Simulation summary

We ran r2SCAN meta-GGA on Ag9 Ca1 Sr2 (space group R-3m) and found that its volume is 22 Å³/atom. When Ca2Ir4AlSi3 (space group P-4m2) is calculated with r2SCAN meta-GGA, the volume is 17 Å³/atom. When Ag1 Cl8 Co2 Rb3 (space group P-3m1) is calculated with r2SCAN+U+rVV10, the volume is 28 Å³/atom. When Ge2 K3 O7 Sc1 (space group P6<sub>3</sub>/mmc) is calculated with r2SCAN meta-GGA, the volume is 16 Å³/atom.